First-principles data

Calculations on Mg3Cd (P63/mmc) (r2SCAN structure) with DFT-HSE06 yield a vF (Fermi-surface average) of 11.2 ×10⁵ m/s.
With PBE0-D3(BJ)/SMD//B3LYP-D4, we obtain for NH2O⁻-induced splitting of Si(OSiH3)F2-OSiH3 (SiO2 model cluster) at its Si–O bond under aqueous conditions (3 further explicit waters, etchant at 1 mol/L, associative path) (remark: this method missed its lab check) a ΔG‡(25 °C, largest rise from reactants or any earlier minimum) of 66.3 kJ/mol and a log10 k (Eyring, per bond, k in s⁻¹, 25 °C, 1 M etchant) of 1.2.
With DD-r2SCAN, we obtain for a vacancy of Ga next to a vacancy of O in InGaZnO4 (P2/m) (with its cations ordered, on the O site with 2 Ga + 2 Zn neighbours at a mean 1.99 Å, net spin 1 μB at charge 0 and 0 μB at charge -1) (remark: such values missed their lab check) a vertical emission energy for radiative capture of an electron by the defect in charge state 0 of 0.96 eV, a vertical excitation energy from the defect level to the CBM, initial charge state -1 of 3.36 eV, a photon energy of vertical emission on hole capture at charge -1, if radiative of 0.73 eV and a vertical optical ionization energy, hole to the valence band, initial charge state 0 of 3.13 eV.
Calculations on an O atom (bonded to 1 In, 1 Ga and 2 Zn; 3.04 Å from the defect) at interstitial H (charge -1; as H on metal; nearest metals In at 1.7 Å, In at 2.1 Å, Zn at 2.5 Å, In at 3.2 Å and In at 3.4 Å) in amorphous 2:1:1 indium-gallium-zinc oxide with DFT-r2SCAN (remark: such values missed their lab check; a learned potential made the glass; usually not the lowest form at this charge; includes a lasting rearrangement of the glass) yield a NQCC C_Q for ¹⁷O of 3.79 MHz and an EFG asymmetry parameter η of 0.51.
Calculations on the reaction MeSH → SMe* + H* (by S-H scission; MeSH = methanethiol) on bare Mo(110) (1.12 nm² cell) with optB88-vdW//r2SCAN+rVV10 (remark: not checked against measurements) yield an adsorbed-product state energy with respect to the isolated reactants of -3.11 eV.
Calculations on MgZn2-type LuOs2 with PBEsol + Boltzmann transport (remark: the same calculation in r2SCAN missed its lab check; the mean free path is too short for Boltzmann transport to be reliable) yield a ρph along the a axis at 373 K of 116 micro-ohm cm, a phonon-limited electrical resistivity along c at 373 K of 48.0 micro-ohm cm and a direction-averaged phonon-limited resistivity at 373 K of 78.7 micro-ohm cm.
Calculations on a single gas-phase pair of neutral Sr and Ba atoms (lowest electronic state found, classical scattering by the repulsive part of the potential, by centre-of-mass energy) with scalar-relativistic r2SCAN (remark: not checked against measurements) yield a σMT(E = 100 eV) of 6.07 Å², a σMT(E = 300 eV) of 3.64 Å², a σMT(E = 1000 eV) of 1.91 Å² and a σMT(E = 3000 eV) of 1.01 Å².
Calculations on MoO2Br2 adsorbed on a full inhibitor layer of acetic acid (bound by AcOH + OH* → C2H3O2* + H2O; 5.4 per nm²) on amorphous Al2O3 with 7.2 OH per 100 Å² of surface (1.11 nm² cell) with ωB97M-V//r2SCAN+rVV10 (remark: not checked against measurements; one patch of a glass that a learned potential made; the reference layer relaxed to a lower form; the slab has a lower form) yield an energy change on adsorption of the intact molecule (negative if bound) of -1.04 eV.
Calculations on SiHCl3* → SiCl3* + H* on Si-terminated HfSi(210) (b < c < a) with rev-vdW-DF2 (remark: not checked against measurements) yield a ΔE of reaction with adsorbates at infinite separation of -0.38 eV.
With DD-PBE0, we obtain for one N atom replacing one O atom in amorphous In-Ga-Zn oxide (In:Ga:Zn atomic ratio 1:2:1) (at an O site originally bonded to Ga at 1.84 Å, Ga at 1.87 Å, Zn at 2.33 Å, Fermi level at the conduction band minimum, against ½N2 and ½O2) (remark: a learned potential made the glass; not checked against measurements, and a related check on crystals missed; a single hole may be bound too weakly; one site in one model) a formation energy at charge 0 of 4.44 eV.
With B2GP-PLYP-D3(BJ)//ωB97X-D3(BJ), we obtain for the loss of F⁻ from SnFCl2 on gas-phase electron attachment to leave neutral SnCl2 (remark: not checked against measurements) a thermochemical reaction threshold ΔE(0 K) of -0.58 eV.
Calculations on a N_Ga center in GaN (gallium nitride) (net spin 1 μB at charge -1 and 2 μB at charge -2) with DFT-HSE06 (remark: the spin is unsure; such values missed their lab check) yield a lattice relaxation energy in charge state -1, starting from the relaxed structure of charge state -2 of 0.80 eV, a Huang–Rhys S of the final charge state -1 after a vertical transition at the geometry of charge state -2 of 16, an effective vibrational energy ħΩ of the charge -1 state along the -1/-2 configuration coordinate of 46 meV, a lattice relaxation energy in charge state -2, starting from the relaxed structure of charge state -1 of 0.95 eV, a Huang–Rhys S of the final charge state -2 after a vertical transition at the geometry of charge state -1 of 17 and an effective vibrational energy ħΩ of the charge -2 state along the -1/-2 configuration coordinate of 52 meV.